Simulation summary

Crystal, Case, Theory, Remark, Minimum energy thermochemically required for the reaction at 0 K [eV]
gas-phase EI fragmentation WH2F3 + e⁻ → [WHF3]⁺ + H + 2e⁻, -, ωB97M-V//ωB97X-D3(BJ), not checked against measurements, 10.78
gas-phase EI fragmentation RhF(CO)2 + e⁻ → [Rh(CO)2]⁺ + F + 2e⁻, -, PBE0-D3(BJ)//ωB97X-D3(BJ), not checked against measurements; a ground state's spin is unsure, 12.16
gas-phase dissociative electron attachment e⁻ + Si(NMe2)3(OH) → Si(NMe2)3 + OH⁻, -, PBE0-D3(BJ)//ωB97X-D3(BJ), not checked against measurements, 3.89
the gas-phase dissociative ionization e⁻ + SiMe2(OEt) → SiMe(OEt)⁺ + CH3 + 2 e⁻, -, B2GP-PLYP-D3(BJ)//ωB97X-D3(BJ), not checked against measurements, 9.88
"e + SeH(C2H3) → SeH + C2H3⁻ (dissociative attachment, gas phase)", -, r²SCAN-D4//ωB97X-D3(BJ), not checked against measurements, 2.51
the gas-phase ion-pair formation e⁻ + C2F3Cl → CFClCF⁺ + F⁻ + e⁻, parent molecule: chlorotrifluoroethylene, r²SCAN-D4//ωB97X-D3(BJ), not checked against measurements; a ground state's spin is unsure, 11.43
gas-phase EI fragmentation HfOF + e⁻ → [HfO]⁺ + F + 2e⁻, -, PBE0-D3(BJ)//ωB97X-D3(BJ), not checked against measurements, 13.62
gas-phase dissociative ionization e⁻ + GaF3(SMe2) → GaF3 + Me2S⁺ + 2 e⁻, -, r²SCAN-D4//ωB97X-D3(BJ), not checked against measurements, 9.81